Calculated properties

HSE06+D3(BJ) run on WSn2S5Te (space group P3m1) finished: N(E) within ~0.2 eV of EF = 0.130 states/eV per atom
r²SCAN+D3(BJ) run on Zr2SnS2Se4 (space group P3m1), -2.4% strain applied along the [11-20] axis (remark: without LO-TO splitting) finished: highest optical phonon frequency at Γ = 334 1/cm
GGA-PBEsol run on YGaF6 (space group Fm-3m), ε_biax = -1% in the (001) plane finished: lowest ω_opt(Γ) (< 0 if imaginary) = -62.99 1/cm, mean clamped-ion dielectric constant = 2.075, long-wavelength index of refraction (isotropic average) = 1.440, refractive index difference ne − no = 0.002
r²SCAN run on GaAl3BP5 (space group R3m), +2% biaxial strain in the (0001) plane finished: atomic volume = 19.4 Å^3/atom
HSE run on HfAgNiCu (space group Pmmm), in the unit cell of HfRhNiCu finished: net spin moment = 0.27 μB/atom
GGA-PBEsol run on Cs2PbSb2 (space group Ibam) finished: Voigt–Reuss–Hill shear modulus = 3.81 GPa, E_Hill = 10.45 GPa, highest phonon frequency at q = 0 for the cell used in the calculation = 148.3 1/cm, ν_VRH = 0.370, longitudinal sound speed in the polycrystalline material = 1.913 km s⁻¹, transverse sound velocity vt of the polycrystalline aggregate = 0.870 km s⁻¹
GGA-PBEsol run on YPd2Al (space group P63/mmc), at 3 GPa finished: N(E) within ~0.2 eV of EF = 0.550 states/eV per atom
GGA-PBEsol run on TiRu4Al3 (space group I4/mmm) finished: lowest ω_opt(Γ) (< 0 if imaginary) = 154.8 1/cm
SevenNet-l3i5 (machine-learned potential) run on GaAl3NAs3 (space group R3m) finished: E_f = -0.33 eV atom⁻¹
PET-OMat-S (machine-learned potential) run on W2RuN (space group P-6m2) finished: C44 = 110.0 GPa, ν_VRH = 0.323, longitudinal sound speed in the polycrystalline material = 5.484 km s⁻¹, transverse sound velocity vt of the polycrystalline aggregate = 2.804 km s⁻¹, θD from elastic constants = 400.1 K
LDA run on Nb2WMo (space group Pmmm) finished: calculated VBM–CBM gap = 0.00 eV
GGA-PBEsol run on MoAlSi (space group Fdd2) finished: electron-phonon resistivity at 300 K = 31.2 micro-ohm cm
LDA run on Pt2B (space group P6_3/mmc), [0001], [11-20] shear strain component = +1.12% finished: calculated VBM–CBM gap = 0.00 eV
GAM run on Cd4MgTe5 (space group R-3m) finished: N(E) within ~0.2 eV of EF = 0.480 states/eV per atom
BEEF-vdW run on TaPd6Sn (space group P4/mmm) finished: E_f = -0.45 eV atom⁻¹
vdW-DF2 run on pyrochlore Lu2Ge2O7 (space group Fd-3m) finished: calculated Eg^dir = 2.601 eV